Calculated properties

monoclinic hafnia in No. 14, Ca on the Hf site, M_tot = 0 μ_B at q = 0, M_tot = 1 μ_B at q = -1, metastable state at q = -1
functional: HISS
remark: one charge is never the lowest (negative U); the carrier changes its orbital on the way; one vibration describes it poorly; from an extrapolated curve; such barriers missed their lab check, and real ones can be far lower
classical capture barrier from the configuration-coordinate curves (electron capture at charge 0): 0.02 eV
Marcus capture barrier (electron capture at charge 0): 0.01 eV